Computed values

crystal & symmetry & theory & upper bound on the polar well depth [meV atom⁻¹] & energy of the nonpolar reference structure relative to the polar phase [meV atom⁻¹] \\
\hline
C₂H₁₄Mn₂N₂O₁₀P₂ & P1 & r2SCAN+U+rVV10 & 18.9 & 18.9 \\
Cu2SnS2 & Pm & r2SCAN meta-GGA & 48.0 & 48.0 \\